Simulation summary

## GeN4Si2 (space group R3m, No. 160), Sb atom occupying a Ge lattice site (Sb_Ge) (4-fold site), on 1 of 4 sublattice sites
DFT (LDA) results
substitution energy: 4.0 eV

## Al3As2GaInP3 (space group Pm, No. 6)
DFT-PBEsol results
density: 3.789 g/cm³
mean distance to the nearest neighbour: 2.409 Å
lattice constant a: 6.879 Å
lattice constant b: 3.987 Å
lattice constant c: 16.40 Å
β of the conventional cell: 97.93 °

## AlGa2As3 (space group Cm), neutral Ga-on-Al antisite, 36-atom cell
HSE06@PBE results
computed widest gap near the Fermi level: 1.587 eV
computed gap between filled and empty levels: 1.587 eV

## CuO2Sn (space group P4mm, No. 99)
PBE+D3(BJ) results
formation energy: -0.8 eV/atom